Simulation summary

HSE06-D3(BJ)//r2SCAN+rVV10 with a CCSD(T) cluster correction run on α-cristobalite SiO2(101) with 4.9 single silanols per nm², reaction O-SiH3* + iPrOH → O-SiH2(OiPr)* + H2 (co-reactant's ligand exchange; following O-H* + SiH3(NiPr2) → O-SiH3* + HNiPr2; the grafted Si is bonded to one O of the surface), 1.63 nm² cell (remark: r2SCAN+rVV10 missed its lab check on barriers; a higher saddle may lie on the way) finished: energy barrier relative to the adsorbed reactants = 1.66 eV, E_TS relative to the separated reactants = 0.78 eV, reverse barrier from the adsorbed products = 2.25 eV